DFT results

Crystal	Symmetry	Case	Functional	Remark	Result
Al$_{2}$CuAg	Cm	-	optB86b-vdW	-	DOS within ~0.2 eV of E$_{F}$ 0.327 states/eV per atom; mean Fermi speed 9.346 10⁵ m/s
PdTaHg	P4/nmm	keeping the HgHfPd lattice	rMS-RPBEl	-	DOS within ~0.2 eV of E$_{F}$ 0.695 states/eV per atom
MoCuAl	Fmmm	-	DFT (LDA)	-	DOS within ~0.2 eV of E$_{F}$ 0.510 states/eV per atom
Co$_{2}$CdMgO$_{4}$	R3m	-	DFT-PBEsol	not the ground state	DOS within ~0.2 eV of E$_{F}$ 0.502 states/eV per atom; spin polarisation of the electronic states near the Fermi level -73.60 %; largest atomic spin magnetic moment 2.406 Bohr magnetons
In$_{3}$WTi$_{4}$	P4/mmm	-	TPSS	-	DOS within ~0.2 eV of E$_{F}$ 0.820 states/eV per atom
AlIr$_{2}$TaSr	I$\bar{4}$m2	-	DFT-r2SCAN	-	DOS within ~0.2 eV of E$_{F}$ 0.675 states/eV per atom; isotropically averaged Drude plasma energy 3.345 eV; in-plane Drude plasma frequency 3.418 eV; Drude plasma frequency for light polarized along c 3.193 eV; product of resistivity and electron mean free path, averaged over directions 16.92 10⁻¹⁶ Ω m²; basal-plane ρλ 16.10 10⁻¹⁶ Ω m²
IrTi$_{3}$Nb$_{2}$	R$\bar{3}$m	keeping the Zr$_{2}$Ti$_{3}$Ir lattice	revTPSS	-	DOS within ~0.2 eV of E$_{F}$ 1.039 states/eV per atom
MoTi$_{3}$Si$_{2}$	Fmm2	uniaxial strain ε = +1% along [010]	r²SCAN+SOC	-	DOS within ~0.2 eV of E$_{F}$ 0.738 states/eV per atom; E(ε) − E(0) 1.388 meV atom⁻¹; uniaxial tensile stress (negative in compression) 2.884 GPa